The (110) surface of Ca2MgAu (space group P4/mmm) (7.6 Å film) was studied in DFT-PBEsol, where its work function φ equals 2.86 eV.